Calculated properties

## Mg3SbI3 (space group Pm-3m)
DFT-HSE06 results
theoretical band gap: 0.64 eV